| formula | space group | case | theory | remark | result |
|---|---|---|---|---|---|
| ReW₂O₉ | Cmmm, no. 65 | Ta at the W position, 1 in 4 | DFT-r2SCAN | - | substitution energy -2.05 eV |
| In₃PdIr₂Mg₃ (101̄0) | P6̄2m, no. 189 | 19.9 Å film | r2SCAN-L | - | work function 4.09 eV |
| ZrHfAsP | P6̄m2, no. 187 | neutral missing Hf atom, 32-atom cell, from the pure elements | DFT-PBEsol | - | formation energy 3.72 eV |
| InCu₂BaS₄ | I4̄2m, no. 121 | Ga at the In position, 1 in 4 | DFT-r2SCAN | - | density of states within about 0.4 eV of the Fermi level 0.363 states/eV per atom |
| InB₄P₅ | Cm, no. 8 | neutral In-on-P antisite defect (next to 3 B), 30-atom cell | GFN1-xTB (tight binding) | - | density of states within about 0.4 eV of the Fermi level 0.113 states/eV per atom |
| Ag₂RhZr | I4/mmm, no. 139 | - | DFT-PBEsol | - | bulk modulus 162 GPa |
| RhLiRbF₆ | P312, no. 149 | - | DFT-PBEsol | - | volume 16.2 Å³ per atom |
| Cs2SrSn2S4 | C2/m | - | DFT (LDA) | - | formation energy -1.33 eV per atom |
| Cu₂PSe₄ (101) | I4̄2m, no. 121 | 4.8 Å film | r2SCAN+SOC | - | density of states within about 0.2 eV of the Fermi level 0.639 states/eV per atom |
| Cu2ZnSiS3Te | Cc | - | vdW-DF3-opt1 | doubtful: it includes the strain energy of another functional's geometry | formation energy -0.46 eV per atom |
| Pd₂Si | P31m, no. 157 | Pt at the Pd position (4-fold site), 1 in 18 | MS0 | - | density of states within about 0.4 eV of the Fermi level 0.212 states/eV per atom |
| WTaS₂Te₂ | P6̄m2, no. 187 | - | rVV10 | doubtful: a reported test of magnetic order or of stability may not show what is said of it | density of states within about 0.4 eV of the Fermi level 0.677 states/eV per atom |
| MoTiHf₂N₂ | Amm2, no. 38 | S at the N position (next to 4 Hf, 1 Mo and 1 Ti), 1 in 8 | rev-vdW-DF2 | - | density of states within about 0.4 eV of the Fermi level 0.606 states/eV per atom |
| SrAuP | Cmc21 | (100) surface, 12.0 Å film | MS1 | - | ionization potential 4.23 eV |
| Y₂OBr₂ | C2/m, no. 12 | 2D form, 1 layer | DFT-r2SCAN | doubtful: it includes the strain energy of another functional's geometry | formation energy -2.57 eV per atom |
| PtCaSi (010) | Pnma, no. 62 | 4.3 Å film | HSE12 | - | density of states within about 0.2 eV of the Fermi level 0.432 states/eV per atom |
| Zr6VGa2 | P-62m | - | DFT-PBEsol | - | elastic constant C33 118.9 GPa; elastic constant C44 50.59 GPa; Poisson's ratio (Hill average) 0.343; longitudinal speed of sound in a polycrystal 4.859 km/s; transverse speed of sound in a polycrystal 2.377 km/s; elastic Debye temperature 294.0 K |
| Sn₃Ag₈ | C2/m, no. 12 | Sb at the Sn position (next to 11 Ag and 1 Sn), 1 in 9 | r2SCAN+SOC | doubtful: it includes the strain energy of another functional's geometry | substitution energy 0.12 eV |
| Al₂CuCo₂ (110) | I4/mmm, no. 139 | 6.0 Å film | DFT-r2SCAN | - | net magnetic moment 0.58 μB per atom |
| AuRh₂Y₄ | R3̄m, no. 166 | - | DFT-r2SCAN | - | volume 23.4 Å³ per atom |
| TiVO4 | Pmc21 | - | ωB97X | doubtful | calculated widest gap near the Fermi level 7.585 eV |
| Fe3RuAl12 | Amm2 | - | DFT-r2SCAN | - | onset of strong absorption (10 per μm) 1.067 eV; reflectance at 589 nm 47.34 %; refractive index at 589 nm 4.773; extinction coefficient at 589 nm 1.710; refractive index at 193 nm 1.206; extinction coefficient at 193 nm 2.655 |
| NpTe | Fm-3m | (110) surface, 6.5 Å film | DFT-r2SCAN | - | surface energy 0.56 J/m² |
| Ba3SnN | P63/mmc | (11-20) surface, 11.3 Å film | DFT-PBEsol | - | work function 2.35 eV |
| CdMg₂Se₃ (010) | Cc, no. 9 | 6.3 Å film | DFT-PBEsol | - | electron affinity 3.73 eV |
| CoPdGe | P6̄2m, no. 189 | Mn at the Co position, 1 in 9 | DFT-r2SCAN | not the ground state | largest spin moment on one atom 4.139 μB |
| Y₅Te | - | (110)-oriented slab, about 13 Å thick, with Sc for the outermost Y | DFT-r2SCAN | - | density of states within about 0.2 eV of the Fermi level 1.318 states/eV per atom |
| PtGeTe | Pca2₁, no. 29 | - | DFT-r2SCAN | - | formation energy -0.49 eV per atom |
| MnBiVO5 | P-1 | Sn substituting for V, 1 in 4 | DFT-HSE06 | - | lattice constant a 5.355 Å; lattice constant b 7.091 Å; lattice constant c 7.064 Å; mean distance from the doped site to its 4 nearest neighbours 1.941 Å; change in volume per atom 1.310 % |
| PbY₂Te₄ | C2/m, no. 12 | - | MACE-MPA-0 (machine-learned potential) | without LO-TO splitting | highest zone-center phonon frequency 171 cm⁻¹ |
| VBaF₆ | R3̄m, no. 166 | - | SOGGA | - | largest spin moment on one atom 0.944 μB |
| AuPd₄ | Immm, no. 71 | neutral missing Pd atom (next to 1 Au and 11 Pd), 35-atom cell, Pd-rich | DFT-HSE06 | doubtful: it includes the strain energy of another functional's geometry | formation energy 1.19 eV |